Simulation summary

Q: What does GGA-PBEsol give for InCuHf<sub>2</sub> (I4/mmm)?
A: The ΔE<sub>f</sub> is -0.19 eV atom⁻¹.